First-principles data

PW91 predicts that the (110) ordered MnGa0.5Al0.5 surface (Pmmm) (13.0 Å thick layer) has a total magnetic moment per atom of 1.34 μB per atom.
revPBE predicts that the (101) CsMn2P2 surface (I4/mmm) (3.6 Å thick layer) has a total magnetic moment per atom of 1.31 μB per atom.
vdW-DF-cx predicts that MnCrAl2O4Cl4 (Fmm2) has a total magnetic moment per atom of 0.58 μB per atom.
PBEsol predicts that the (10-10) L11 NiCu surface (5.0 Å thick layer) has a total magnetic moment per atom of 0.22 μB per atom.
r2SCAN gives a film, in (110) orientation, of TiAu (thickness: approx. 7 Å) a total magnetic moment per atom of 0.55 μB per atom.
HSE06 gives H2FeO2 (P-3m1) a total magnetic moment per atom of 0.80 μB per atom.
LDA predicts that a sheet of HfVTe4 (P2/m) (2 layers) has a total magnetic moment per atom of 0.20 μB per atom.
PBE predicts that the (11-20) RhCo surface (R-3m) (7.9 Å thick layer) has a total magnetic moment per atom of 1.22 μB per atom.
PBE predicts that NdMn6SiGe5 (P-6m2) has a total magnetic moment per atom of 1.09 μB per atom.
PBE gives a film, in (001) orientation, of MoNi (~11 Å thick ({001} of the parent tetragonal lattice), outermost Mo replaced by Nb) a total magnetic moment per atom of 0.02 μB per atom.
PBEsol predicts that the (0001) face of karelianite (V2O3) (4.7 Å thick layer) has a total magnetic moment per atom of 0.78 μB per atom.
r2SCAN+rVV10 predicts that the (10-10) C14 TaCo2 surface (4.1 Å thick layer) has a total magnetic moment per atom of 0.93 μB per atom.
PBE gives LiFeAs (P4/nmm) a total magnetic moment per atom of 0.11 μB per atom.
PBEsol gives the (10-10) surface of MnNbP2 (P-3m1) (11.3 Å film) a total magnetic moment per atom of 0.56 μB per atom.
r2SCAN gives Sc3Hf2ZrFeTe2 (Amm2) (remark: doubtful) a total magnetic moment per atom of 0.18 μB per atom.
PW91 gives the (111) L12 Ni3Fe surface (4.0 Å thick layer) a total magnetic moment per atom of 1.17 μB per atom.